Calculated properties

Ti7Te [Fm-3m], at 6 GPa
functional: SevenNet-0 (machine-learned potential)
volume: 16.9 Å³ per atom

K2CdSnI6 [R3], +2% biaxial strain in the (0001) plane, other dimensions held
functional: DFT (LDA)
computed smallest direct gap: 1.578 eV

MnTaSe5 [P21/m]
functional: r2SCAN+rVV10
remark: not the ground state
density: 6.818 g/cm³
mean distance to the nearest neighbour: 2.513 Å
lattice constant a: 9.151 Å
lattice constant b: 3.542 Å
lattice constant c: 10.48 Å
β of the conventional cell: 115.3 °

MnTiO4 [P21/c], +1% biaxial strain in the (001) plane
functional: PBEsol+DMFT
largest lasting moment of a d shell in the paramagnet: 2.937 μB
largest instantaneous moment of a d shell: 3.142 μB